First-principles data

r²SCAN+U run on Sr2NiTeO6 (space group I4/m) finished: density ρ = 6.12 g/cm³, energy above the lowest-energy combination of other phases = -28 meV per atom; vs expt.: Sr2NiTeO6 (monoclinic distorted perovskite, C2/m): density 6.15 g/cm³ (X-ray density, X-ray diffraction)
Ziman's formula (on r²SCAN's electron-phonon coupling, with PBEsol's spin-orbit correction) run on ordered Hf0.5Zr2.5N2 (space group #12) finished: (1/ρ)(dρ/dT) of the phonon-limited resistivity at 300 K in r2SCAN with any SOC correction = 0.408 % per K